Calculated properties

Cu3Ni [Pm-3m] by AM05 -> density of states within about 0.2 eV of the Fermi energy 0.525 states/eV per atom